Be4B (space group P4/nmm), neutral B-on-Be antisite (11-fold site), 40-atom cell, B-rich by LAK (remark: doubtful: it includes the strain energy of another functional's geometry) => formation energy 1.27 eV